DFT results

Within DFT-PBEsol, Hg4Mg2S4TeSe (space group Cm) is found to have a V/N of 26.5 Å³/atom.